1. clean Pd(111) surface, surface Pd atom (bonded to 9 Pd, and to O of the adsorbate; 0.1 Å above the adsorbate-free surface's top heavy atom; one of 3 alike) beside intact adsorbed RuO4, coverage = 0.95/nm2: r²SCAN ΔSCF on r²SCAN+rVV10 geometries (remark: its lab check passed, but had no case like this) Pd 3d5/2 BE (vs. EF, one-point calibration to experiment) 335.39 eV, Pd 3d5/2 core-level shift with respect to the substrate line 0.31 eV, initial-state Pd 3d5/2 chemical shift referenced to the substrate signal 0.21 eV, Pd 3d5/2 final-state shift vs. the substrate line 0.10 eV